Calculated properties

| crystal | symmetry | system | method | remark | result |
|---|---|---|---|---|---|
| monoclinic K₄LiCuAsSb | #8 | - | AK13 | - | calculated direct band gap 2.431 eV |
| C5H4N2O2 | P21/m | -3% uniaxial strain along [010], other dimensions held | rVV10 | - | elastic strain energy 0.743 meV/atom; σ_uniaxial (tensile > 0) -0.873 GPa |
| Pd2SbTe3 | P-3m1 | - | HSE06 | - | formation energy from the elements -0.39 eV/atom |
| orthorhombic tungsten arsenide (WAs) | #62 | biaxial ε_∥ = +1%, (001) plane | HSE06 | - | mean density of states in a window of roughly ±0.2 eV centred on E_F 0.292 states/eV per atom; elastic strain energy 2.637 meV/atom; mean in-plane stress (negative in compression) 2.515 GPa |
| monoclinic Cu₄Ge₂TeSSe₄ | #8 | -3% (010) biaxial strain, out-of-plane dimension fixed | HSE12 | - | calculated electronic band gap 1.29 eV |
| Nb4Ta3Mo2 | P-3m1 | - | r2SCAN+SOC | - | mean atomic volume 17.4 Å³ per atom |
| FeGe2 | C2/m | - | PET-OMat-S (machine-learned potential) | - | mean atomic volume 14.5 Å³ per atom |
| monoclinic silver gold sulfide (AgAuS₂) | #12 | - | r2SCAN+rVV10 | - | mean atomic volume 20.1 Å³ per atom |
| TaIrCuIn | F-43m | - | PBEsol | - | stiffness matrix element C11 210.1 GPa; stiffness matrix element C12 211.8 GPa; stiffness matrix element C44 96.17 GPa |
| Lu4ScCd5 | P4/mmm | - | MS-B86bl | - | calculated electronic band gap 0.00 eV |
| VAlF5 | Immm | - | mBEEF | - | max. atomic spin moment m_s 2.745 Bohr magnetons |
| tetragonal vanadium telluride (V₅Te₂) | #139 | - | optB88-vdW | doubtful: it includes the strain energy of another functional's geometry | formation energy from the elements -0.08 eV/atom |